First-principles data

KYGeS4 [P21] / r2SCAN+rVV10 / square root of the per-axis mean-square displacement (MSD) of K at 0 K 0.070 Å / square root of the per-axis mean-square displacement (MSD) of Y at 0 K 0.042 Å / square root of the per-axis mean-square displacement (MSD) of Ge at 0 K 0.042 Å / square root of the per-axis mean-square displacement (MSD) of S at 0 K 0.056 Å
arsenopyrite-type RuSbTe [P2$_1$/c, monoclinic] / DFT-r2SCAN / square root of the per-axis mean-square displacement (MSD) of Ru at 0 K 0.031 Å / square root of the per-axis mean-square displacement (MSD) of Sb at 0 K 0.033 Å / square root of the per-axis mean-square displacement (MSD) of Te at 0 K 0.031 Å